Computed values

MgRhZn in Imma by r2SCAN -> states at the Fermi level per eV per atom of its element (Rh 4d) 0.50, states at the Fermi level per eV per atom of its element (Zn 3d) 0.013